First-principles data

DFT-HSE06 predicts that CdHgSe2 (P4/mmm) (3 + 3 superlattice) has a computed band gap of 0.00 eV.